Simulation summary

When the reaction of RuOClF₃ with HCl to form RuOCl₂F₂ and HF in the gas phase is calculated with transition-state theory with Eckart tunneling on CCSD(T)//ωB97X-D3(BJ) (remark: the same calculation in ωB97M-V missed its lab check on rates; its basis overbinds saddles with such heavy atoms, so the barrier is probably too low), the log10(k∞/cm³ molecule⁻¹ s⁻¹) at 100 °C is -18.2, the log10(k∞/cm³ molecule⁻¹ s⁻¹) at 200 °C is -17.2, the log10(k∞/cm³ molecule⁻¹ s⁻¹) at 300 °C is -16.5 and the log10(k∞/cm³ molecule⁻¹ s⁻¹) at 400 °C is -16.0.
We ran DFT-r2SCAN on S trapped at a vacancy of Si in RhSi [Pnma] (S next to 6 Rh and 2 Si, including the vacancy's formation, S taken from H2S with release of H2, removed Si referred to the pure element) (remark: not checked against measurements) and found that its solution energy without ZPE correction is 1.55 eV and its solution energy E_sol including zero-point energy is 1.47 eV.
When F on O's site next to F on O's site in alpha-quartz GeO2 [P3121] (charge +1, spin 1/2, about C1 symmetry, nucleus: O with 2 Ge at 1.74 to 1.76 Å, 3.07 Å from the atom with the most spin) is calculated with DFT-HSE06 (remark: this charge is never the stable one), the p-orbital spin population in the atom's PAW sphere is 0.013 electrons.
We ran harmonic transition-state theory on r2SCAN+rVV10//rev-vdW-DF2 on the reaction HCHO* → HCO* + H* on Ru(0001) precovered with 11.8 O per nm² (1.02 nm² cell) (remark: the same calculation in rev-vdW-DF2 missed its lab check on clean surfaces' barriers; the barrier may be too high, as the path starts above the reactants' lowest state) and found that its log₁₀ of the forward rate constant kf (s⁻¹) at 200 °C is 8.1, its log₁₀ of the forward rate constant kf (s⁻¹) at 300 °C is 9.1, its log₁₀ of the forward rate constant kf (s⁻¹) at 400 °C is 9.8 and its base-10 logarithm of the per-site reverse rate constant in s⁻¹ at 300 °C and unit coverages is 7.0.
When the Sb_Ge–Al_Ge center in Ge (at the measured lattice, charge 0, atom: Sb with 3 Ge at 2.61 Å and 1 Al at 2.63 Å, part of the defect) is calculated with r2SCAN ΔSCF (remark: such values missed their lab check, which had only other elements; one k-point can split like atoms by about 0.3 eV), the Sb 3d BE shift referenced to the antimony-on-germanium defect with charge +1 is -0.47 eV, the initial-state contribution to the Sb 3d core-level shift relative to substitutional Sb on the Ge site in charge state +1 is -0.51 eV and the final-state relaxation contribution to the Sb 3d BE shift (reference: Sb on the Ge sublattice at charge +1) is 0.04 eV.
When Mo((CH3)3CN)2(N(CH3)2)2 adsorbed on Mo(110) precovered with 14.3 Al per nm² (1.75 nm² cell) is calculated with rev-vdW-DF2, the net QTAIM charge on the adsorbate is -2.27 e, the adsorption-induced work function change is -0.91 eV and the harmonic ν_max of the adsorbate is 3078 cm⁻¹.
We ran CCSD(T)//ωB97X-D3(BJ) on the gas-phase protolysis CrO2Cl2 + (CH3)3CNH2 → CrO2((CH3)3CNH)Cl + HCl (remark: the same calculation in ωB97M-V missed its lab check on transition metals' reaction enthalpies) and found that its enthalpy change of the reaction at 298 K is -24.8 kJ mol⁻¹.
We ran ωB97M-V/SMD//B3LYP-D4 on the transition state in the aqueous cleavage of the Ge-H bond of GeH(SiH3)2-H (a cluster model of SiGe) by water (helped by H3PO4) (3 further explicit waters, etchant at 1 mol/L, direct path with no adduct; at this point: Ge-O forms, Ge-H breaks and H transfer) and found that its Ge-H Wiberg bond order (bond to the leaving group) is 0.35, its charge of the central Ge in Knizia's intrinsic atomic orbital scheme is 0.29 e, its intrinsic atomic orbital (IAO) charge of the departing hydrogen is -0.14 e and its WBI of the forming Ge–O bond is 0.25.
We ran HSE06 on r2SCAN geometries on an H atom (of a hydroxyl; nearest O at 0.966 and 2.50 Å; its O has Zn at 2.05 Å (which has 5 O), In at 2.17 Å (6 O), Zn at 2.38 Å (5 O)) at interstitial H (charge -1; as a hydroxyl; nearest metals Zn at 2.5 Å, In at 2.8 Å, Zn at 2.9 Å, Zn at 3.1 Å and In at 3.1 Å) in amorphous ternary oxide containing indium and zinc in a mole ratio of 1 to 2 (remark: such values missed their lab check, which had only other elements; a learned potential made the glass; it may ionize in a larger cell; metals trap two of the electrons, and in HSE06 such forms are almost never as stable as charge +1) and found that its ²H quadrupole coupling constant C_Q is 0.304 MHz and its EFG tensor asymmetry is 0.02.
When one impact of a neutral 5 eV F atom on amorphous SiO2 with 1.4 free OH per nm² (incident along the normal, on a line that passes 0.34 Å from O 0.6 Å below the top and 1.46 Å from Si 1.2 Å below the top, slab at 0 K) is calculated with PBEsol on r2SCAN geometries (remark: not checked against measurements; one trajectory, not a mean; a learned potential made the glass), the post-impact energy change, relaxed slab holding the F plus departed species at rest, referenced to the pristine slab plus free projectile is -2.75 eV.
When H interstitial impurity inside a free-standing octahedral (1T) HfSe₂ monolayer is calculated with rev-vdW-DF2, the thermodynamically stable charge state with the Fermi level at mid-gap is -1 e.
We ran r2SCAN with semicore states on an In atom (bonded to 5 O at 2.05 to 2.34 Å) in amorphous ternary oxide containing indium and gallium in a mole ratio of 2 to 1 (defect-free, quenched sample 3) (remark: such values missed their lab check, which had only other elements; a learned potential made the glass) and found that its indium-115 quadrupolar coupling C_Q is -287 MHz.
When the C vacancy at the C-core 30° Shockley partial in SiC [F4̄3m, No. 216] (Burgers vector 1/6⟨112⟩, line along ⟨110⟩, glide plane (111), core structure: glide set, with its core atoms paired along the line, one defect per 12.3 Å of line) is calculated with DFT-r2SCAN (remark: this method missed its lab check in Si), the binding energy to the dislocation (positive = attractive) at a Fermi level 0.49 eV above the VBM is 2.34 eV and the binding energy to the dislocation (positive = attractive) at a Fermi level 1.72 eV above the VBM is 3.78 eV.
When Ir_Al in AlN (charge -1, spin 3/2, about C3v symmetry, nucleus: Al with 4 N at 1.85 to 1.90 Å, 3.2 Å from the atom with the most spin, mean of 3 alike) is calculated with r2SCAN on HSE06 geometries, the aluminum-27 nuclear quadrupole coupling eQV_zz/h is -2.80 MHz and the net unpaired spin inside the atomic Voronoi polyhedron is 0.011 electrons.
When O₃ on clean B3 (zinc-blende) ZnS(110) (coverage 0.82 per nm², intact) is calculated with HSE06-D3//r2SCAN+rVV10 (remark: the same calculation in r2SCAN+rVV10 missed its lab check; at best metastable, as a reacted form is lower in r2SCAN+rVV10), the E_ads (negative for stable adsorption) is -0.49 eV.
When gaseous ZnH(OiPr) (name: hydrido(isopropoxo)zinc) is calculated with binary-encounter-Bethe (BEB) theory on G0W0 levels//ωB97X-D3(BJ) (remark: not checked against measurements), the Maxwellian electron-impact ionization rate coefficient at Te = 2 eV is 2.6e-16 m³/s, the Maxwellian electron-impact ionization rate coefficient at Te = 3 eV is 2.3e-15 m³/s, the Maxwellian electron-impact ionization rate coefficient at Te = 5 eV is 1.6e-14 m³/s and the Maxwellian electron-impact ionization rate coefficient at Te = 10 eV is 8.7e-14 m³/s.